* FeZn (space group P4/mmm), (110) surface plane, 5.4 Å slab: r2SCAN+rVV10 work function 4.47 eV
* trigonal BaSi2, neutral Si antisite on the Ba site (Si_Ba), Si-rich limit, 27-atom supercell: DFT-PBEsol formation energy 1.95 eV